Calculated properties

* Ge2BiSbTe5 (space group Cm, no. 8): PBE lattice constant a 13.77 angstrom, b-axis length 6.168 angstrom, lattice constant c 9.716 angstrom, mass density 6.218 g/cc, mean nearest-neighbor separation 2.873 angstrom, lattice angle β of the conventional cell 133.9 °
* α-quartz SiO2 (space group P3221), N substituting for O, 16.7% N: PBEsol total magnetic moment per cell 1 Bohr magnetons
* Zr3MoC4 (space group R-3m), neutral O interstitial, 32-atom cell: LDA N(E) within ~0.4 eV of EF 0.250 states/eV per atom
* Cs2Pt3S2Se2 (space group Fmm2): PBE reciprocal of the direction-averaged inverse hole effective mass 1.094 m₀
* ZrSSe (space group P1, no. 1), In substitutional on Zr (InZr) (next to 3 S and 3 Se), on 1 of 12 sublattice sites: MACE-MPA-0 (machine-learned potential) (remark: doubtful: it includes the strain energy of another functional's geometry) substitution energy 3.88 eV
* Pt2Rh (space group P-3m1, no. 164): WC N(E) within ~0.2 eV of EF 1.920 states/eV per atom, average electron speed at the Fermi level 3.498 10⁵ m/s
* CdHgSSe (space group R3m), (11-20) surface, 4.2 Å film: PET-OMat-S+D3(BJ) (machine-learned potential) specific surface energy 0.34 J/m²
* TiNiSi2 (space group Pmmn): PBE N(E) within ~0.4 eV of EF 0.449 states/eV per atom
* Ga4AlP5 (space group Imm2, no. 44): PET-MAD-S 1.6 (machine-learned potential) volume per atom 20.3 Å³/atom
* Pb5S3Te2 (space group R-3m), (11-20) surface, 8.6 Å film: LDA (remark: doubtful: it includes the strain energy of another functional's geometry) specific surface energy 0.41 J/m²
* In2GaAl2As5 (space group Cm, no. 8), (010) surface, 8.3-Å-thick slab: PBEsol mean nearest-neighbor separation 2.478 angstrom, film thickness measured between the outermost atomic centers 6.941 angstrom, shortest interatomic distance 2.429 angstrom
* GeSi3 (space group P3m1, no. 156), (11-20) surface, slab thickness 7.7 Å, H-passivated: PBEsol ionisation energy 4.82 eV
* BiSbSeTe2 (space group P-1, no. 2): r²SCAN+D4 calculated occupied-unoccupied gap 0.118 eV
* AlInGa4Sb6 (space group Cm, no. 8): PBE ΔE_mix vs. Imm2 InGa2Sb3 and Imm2 AlGa2Sb3 2.127 meV/atom
* SnGe (space group Imm2, no. 44), As substitutional on Ge (AsGe) (site 2 of 5), dopant: As, 10%: r2SCAN N(E) within ~0.4 eV of EF 0.188 states/eV per atom
* Ta6CN5 (space group Amm2, no. 38), (010) surface, 4.6-Å-thick slab: MACE-MPA-0 (machine-learned potential) specific surface energy 2.54 J/m²